Task: estimate the r2SCAN+D3 result for KLuW2O8 in C2/c.
Answer: calculated direct band gap 4.00 eV

Q: What does HSEsol give for rhombohedral potassium iodate?
A: The calculated direct band gap is 3.66 eV.
Measurements on KIO3 (P1) find an optical gap of 4.02 eV (single crystal, 298 K, optical absorption edge).

Task: estimate the B3LYP result for Ba6Al4(B6O13)(B6O14)(BO3)2 in P-1.
Answer: calculated direct band gap 6.43 eV

Task: estimate the evGW0 result for zinc aluminate spinel in Fd-3m, no. 227 (using the r²SCAN-relaxed structure).
Answer: calculated direct band gap 7.61 eV